Calculated properties

Crystal	System	Functional	Remark	ETS − EIS, with the adsorbed state as initial state (IS) [eV]	Apparent barrier (transition state vs. separated reactants) [eV]
dried amorphous SiO2 surface exposing strained Si sites (free OH density 1.4 nm⁻²)	reaction SnCl4 → SnCl3* + Cl* (opening one of the surface's Si-O bonds), cell footprint 1.45 nm²	ωB97M-V//r2SCAN+rVV10	r2SCAN+rVV10 missed its lab check on barriers; an unconfirmed saddle; one patch of a glass that a learned potential made; the slab has a lower form	0.60	-0.30